First-principles data

Li2InBiTe4 in P2/m by GGA-PBEsol -> Voigt–Reuss–Hill shear modulus 20.75 GPa, Hill-averaged Young's modulus 51.77 GPa, isotropic Poisson ratio (VRH) 0.248, longitudinal acoustic velocity (polycrystalline average) 3.099 km/s, transverse elastic wave velocity in the polycrystal 1.794 km/s, Debye temperature from elastic constants 196.9 K
rhombohedral In<sub>5</sub>Ga<sub>2</sub>P<sub>7</sub> in #160 by PET-OMAD-S (machine-learned potential) -> Voigt–Reuss–Hill shear modulus 33.19 GPa, Hill-averaged Young's modulus 85.67 GPa, single-crystal elastic constant C11 117.3 GPa, single-crystal elastic constant C12 44.76 GPa, single-crystal elastic constant C13 39.70 GPa, single-crystal elastic constant C33 131.2 GPa
Hg8SeTe7 in P-42m by PET-MAD-S 1.6 (machine-learned potential) -> Voigt–Reuss–Hill shear modulus 11.03 GPa, Hill-averaged Young's modulus 30.24 GPa, single-crystal elastic constant C11 45.76 GPa, single-crystal elastic constant C12 35.61 GPa, single-crystal elastic constant C13 35.71 GPa, single-crystal elastic constant C33 46.91 GPa
tetragonal HfZrCdAg in #99 by PET-MAD-S 1.6 (machine-learned potential) (remark: doubtful: it relaxed to a cell whose proportions differ from the given one's by over 8%) -> Voigt–Reuss–Hill shear modulus 32.79 GPa, Hill-averaged Young's modulus 87.10 GPa, single-crystal elastic constant C11 124.5 GPa, single-crystal elastic constant C12 44.89 GPa, single-crystal elastic constant C13 78.48 GPa, single-crystal elastic constant C33 113.8 GPa
monoclinic Ta<sub>5</sub>Co in #12 by PET-OMat-S (machine-learned potential) -> Voigt–Reuss–Hill shear modulus 53.69 GPa, Hill-averaged Young's modulus 147.5 GPa, isotropic Poisson ratio (VRH) 0.374, longitudinal acoustic velocity (polycrystalline average) 4.121 km/s, transverse elastic wave velocity in the polycrystal 1.849 km/s, Debye temperature from elastic constants 241.6 K
orthorhombic ordered Co<sub>5</sub>Si<sub>0.5</sub>Ge<sub>0.5</sub> in #44 by MACE-MPA-0 (machine-learned potential) -> Voigt–Reuss–Hill shear modulus 73.25 GPa, Hill-averaged Young's modulus 195.4 GPa, ω<sub>max</sub>(Γ) of the simulation cell 280.9 cm-1, energy relative to the composition-weighted average of Co<sub>5</sub>Si and Co<sub>5</sub>Ge in their P-62m forms 0.921 meV/atom, isotropic Poisson ratio (VRH) 0.334, longitudinal acoustic velocity (polycrystalline average) 5.808 km/s
tetragonal Ca<sub>2</sub>InGaN<sub>2</sub> in #99 by PET-OMat-S (machine-learned potential) -> Voigt–Reuss–Hill shear modulus 48.09 GPa, Hill-averaged Young's modulus 118.2 GPa, single-crystal elastic constant C11 123.1 GPa, single-crystal elastic constant C12 44.27 GPa, single-crystal elastic constant C13 33.41 GPa, single-crystal elastic constant C33 192.8 GPa
rhombohedral SbScF<sub>6</sub> in #148 by GGA-PBEsol -> Voigt–Reuss–Hill shear modulus 14.08 GPa, Hill-averaged Young's modulus 26.64 GPa, single-crystal elastic constant C11 26.52 GPa, single-crystal elastic constant C12 -13.39 GPa, single-crystal elastic constant C13 6.15 GPa